Simulation summary

Within SevenNet-l3i5 (machine-learned potential), FeRh2In in P4/mmm (under 9 GPa) (remark: doubtful: it relaxed to a cell whose proportions differ from the given one's by over 8%) is found to have a volume of 14.6 Å³/atom. BaSnTe in P-6m2 was studied in LDA (remark: doubtful: it relaxed to a cell whose proportions differ from the given one's by over 8%), where its volume equals 33.2 Å³/atom. Within PBEsol, Ti4C2SbP in P-6m2 is found to have a volume of 13.4 Å³/atom. Within PBEsol, KBaBiWO6 in F-43m is found to have a volume of 15.2 Å³/atom. Al2BPAs2 in P3m1 (-1% biaxial strain parallel to (0001)) was studied in LDA, where its volume equals 18.4 Å³/atom. Within LDA, Ti3MoIr2 in Cmmm is found to have a volume of 14.4 Å³/atom. Within PET-MAD-S 1.6 (machine-learned potential), AlB4N5 in I-4m2 (+1% axial strain in the [110] direction) is found to have a volume of 6.7 Å³/atom. Within N12-SX, MgPt2In in P4/mmm is found to have a volume of 16.4 Å³/atom. AgCu2PS4 in I-42m was studied in PBEsol, where its volume equals 17.9 Å³/atom. Within PBEsol, Sn3Pb3Si2 in P3m1 (-0.5% biaxial strain parallel to (0001)) is found to have a volume of 32.6 Å³/atom. Within SevenNet-0 (machine-learned potential), Mo2CoP in Amm2 (remark: doubtful: it relaxed to a cell whose proportions differ from the given one's by over 8%) is found to have a volume of 13.4 Å³/atom. Within PET-MAD-S 1.6 (machine-learned potential), In3GaAlAs5 in R3m is found to have a volume of 26.2 Å³/atom.